According to DFT (r2SCAN), orthorhombic SrPd2In3 (space group Cmcm, #63) has a DOS at EF of 0.43 per eV per atom.